First-principles data

Calculations on the (11-20) surface of LaYO3 [P3m1] (7.6 Å film) with HSE06@PBE yield an E_vac − E_VBM of 5.3 eV.